Compound; Space group; Functional; Result
monoclinic Zn3Se2S; Cc; r2SCAN shifted to the HSE06 gap; "refractive index in the long-wavelength limit 2.41; high-frequency relative permittivity 5.79; optical constant n at 589 nm 2.54; Δn(λ → ∞) 0.000; refractive-index anisotropy at 589 nm 0.002; direct-transition absorption onset at α = 1 × 10⁴ cm⁻¹ 2.72 eV"
Mg3Nb6O11; P-3m1; r2SCAN shifted to the HSE06 gap; "refractive index in the long-wavelength limit 2.79; high-frequency relative permittivity 7.81; optical constant n at 589 nm 3.03; Δn(λ → ∞) 0.183; refractive-index anisotropy at 589 nm 0.230; direct-transition absorption onset at α = 1 × 10⁴ cm⁻¹ 1.69 eV"
PaBr5; P21/c; r2SCAN+rVV10 shifted to the HSE06 gap; "refractive index in the long-wavelength limit 2.02; high-frequency relative permittivity 4.08; optical constant n at 589 nm 2.13; Δn(λ → ∞) 0.082; refractive-index anisotropy at 589 nm 0.099; Abbe value 11"
monoclinic Na2ReF7; C2/c; r2SCAN shifted to the HSE06 gap; "refractive index in the long-wavelength limit 1.53; high-frequency relative permittivity 2.34; optical constant n at 589 nm 1.54; Δn(λ → ∞) 0.022; refractive-index anisotropy at 589 nm 0.022; Abbe value 48"